First-principles data

Task: estimate the GGA-PBE result for ScAlAs2 [R-3m].
Answer: formation energy per atom -0.71 eV per atom

Task: estimate the MACE-MPA-0+D3(BJ) (machine-learned potential) result for GaAl4PSb4 [R3m].
Answer: formation energy per atom -0.14 eV per atom

Task: estimate the r²SCAN+rVV10 result for a two-dimensional structure of gamma-gallium selenide (layer number N = 1) (remark: doubtful: it includes the strain energy of another functional's geometry).
Answer: formation energy per atom -0.62 eV per atom

Task: estimate the PET-MAD-S 1.6 (machine-learned potential) result for NbMoSi4 [Cmmm].
Answer: formation energy per atom -0.43 eV per atom

Q: What does PBE+D3(BJ) give for HfZrSe4 [C2/m]?
A: The formation energy per atom is -1.34 eV per atom.

Task: estimate the DFT-LDA result for TiSiO4 [Cmmm].
Answer: formation energy per atom -3.17 eV per atom

Task: estimate the r²SCAN result for RuCoIrNiSi8 [P2/m].
Answer: formation energy per atom -0.39 eV per atom

Task: estimate the PBE+D3 result for La2SO6 [C2/c] (remark: doubtful: it includes the strain energy of another functional's geometry).
Answer: formation energy per atom -2.80 eV per atom

When Ta2O5 (β) is measured, the formation enthalpy is -489 kcal/mol (powder, 298.15 K, combustion bomb calorimetry).
Task: estimate the r²SCAN result for Ta2O5 (tantalum pentoxide) [Cmmm] (remark: doubtful: it includes the strain energy of another functional's geometry).
Answer: formation energy per atom -3.10 eV per atom

Q: What does GGA-PBE give for L12 MnNi3 [Pm-3m]?
A: The formation energy per atom is -0.12 eV per atom.

Task: estimate the MS2 result for SnSi2GeO8 [P2] (remark: doubtful: it includes the strain energy of another functional's geometry).
Answer: formation energy per atom -2.23 eV per atom

Task: estimate the AM05 result for a two-dimensional structure of Zn4Pb3GeO8.
Answer: formation energy per atom -1.00 eV per atom